Simulation summary

crystal & space group & method & result \\
\hline
PtRuSn$_2$ & P-3m1, trigonal & r2SCAN meta-GGA & shear modulus 50 GPa; Young's modulus 134 GPa \\
Hf3Cu2Ag & P4/nmm & r2SCAN meta-GGA & shear modulus 37 GPa; Young's modulus 103 GPa \\
Ga$_5$Ni$_6$Zn & P6/mmm, hexagonal & r2SCAN meta-GGA & shear modulus 68 GPa; Young's modulus 177 GPa \\
O$_6$SbTeTl & P-31c, trigonal & r2SCAN meta-GGA & shear modulus 27 GPa; Young's modulus 70 GPa \\
BiCa$_3$I$_3$ & Pmmm, orthorhombic & r²SCAN+rVV10 & shear modulus 15 GPa; Young's modulus 38 GPa \\
Al$_6$Ga$_5$Li$_{11}$Mg$_2$O$_{24}$ & P1, triclinic & r2SCAN meta-GGA & shear modulus 55 GPa; Young's modulus 139 GPa \\
CuLi$_3$O$_8$Si$_2$Sr$_2$ & P2$_1$2$_1$2, orthorhombic & r2SCAN meta-GGA & shear modulus 52 GPa; Young's modulus 132 GPa \\
Rh4PdCu4Zn7Ge2 & P4/mmm & r²SCAN+rVV10 & shear modulus 57 GPa; Young's modulus 153 GPa \\
Ge$_2$MnNi$_{12}$Si$_{10}$ & Pmmm, orthorhombic & r2SCAN meta-GGA & shear modulus 100 GPa; Young's modulus 253 GPa \\
BaNaO$_6$SnTa & P4/nmm, tetragonal & r2SCAN meta-GGA & shear modulus 104 GPa; Young's modulus 261 GPa \\
Al$_2$LaOs & Cmcm, orthorhombic & DFT (PBEsol) & shear modulus 30 GPa; Young's modulus 80 GPa \\
S$_{16}$W$_9$ & Cmcm, orthorhombic & r²SCAN+rVV10 & shear modulus 37 GPa; Young's modulus 92 GPa \\
CuPo & P6$_3$mc, hexagonal & r²SCAN+rVV10 & shear modulus 6 GPa; Young's modulus 17 GPa \\
Li2LuSiN3 & C2/m & r2SCAN meta-GGA & shear modulus 78 GPa; Young's modulus 182 GPa \\
B$_2$InIrO$_6$ & R-3, rhombohedral & r2SCAN meta-GGA & shear modulus 85 GPa; Young's modulus 223 GPa \\
ScNbO4 & C2/m & r2SCAN meta-GGA & shear modulus 54 GPa; Young's modulus 147 GPa \\
Ca$_2$Hf$_3$O$_8$ & C2/m, monoclinic & r2SCAN meta-GGA & shear modulus 55 GPa; Young's modulus 144 GPa \\
GdBeAlO4 & Pnma & r2SCAN meta-GGA & shear modulus 74 GPa; Young's modulus 195 GPa \\
CuLaNa$_2$Si$_5$Sr$_3$Zn$_4$ & R3m, rhombohedral & r²SCAN+rVV10 & shear modulus 39 GPa; Young's modulus 92 GPa \\
SrTe$_5$Zn$_4$ & P2$_1$3, cubic & r²SCAN+rVV10 & shear modulus 21 GPa; Young's modulus 54 GPa \\
Ba$_3$O$_5$Si & I4/mcm, tetragonal & r2SCAN meta-GGA & shear modulus 40 GPa; Young's modulus 103 GPa \\
Zr3Sn2C2 & R-3m & r2SCAN meta-GGA & shear modulus 84 GPa \\
AsMgPd$_2$ & Pnma, orthorhombic & r2SCAN meta-GGA & shear modulus 36 GPa; Young's modulus 98 GPa \\
BaThSbS & P4/nmm & r²SCAN+rVV10 & shear modulus 31 GPa; Young's modulus 80 GPa \\
GaRbSe$_2$ & C2/c, monoclinic & r²SCAN+rVV10 & shear modulus 14 GPa; Young's modulus 36 GPa \\
ordered In$_{0.5}$Al$_{1.5}$O$_3$ & Pna2$_1$, orthorhombic & r2SCAN meta-GGA & shear modulus 77 GPa; Young's modulus 200 GPa \\
β-InSe & - & r2SCAN meta-GGA & shear modulus 11 GPa; Young's modulus 29 GPa \\
Hf$_{11}$N$_{16}$NbSc$_4$ & P4/mmm, tetragonal & DFT-LDA & shear modulus 185 GPa; Young's modulus 457 GPa \\
Mo$_6$S$_8$Ti & P1, triclinic & r2SCAN meta-GGA & shear modulus 44 GPa; Young's modulus 115 GPa \\
CuO$_4$Pt$_3$ & Cmmm, orthorhombic & r2SCAN meta-GGA & shear modulus 46 GPa; Young's modulus 127 GPa \\
Au$_2$Co$_2$NiPt$_4$ & C2/m, monoclinic & r2SCAN meta-GGA & shear modulus 56 GPa; Young's modulus 152 GPa \\
B$_2$CoIr$_5$Mg$_2$ & P4/mbm, tetragonal & r2SCAN meta-GGA & shear modulus 107 GPa; Young's modulus 280 GPa \\